DFT results

CaMnTiN3 (Pmmn)
functional: r²SCAN
largest atomic moment: 2.82 μB
magnetisation: 0.00 T
lead of parallel spins over the best other order: -246 meV per magnetic atom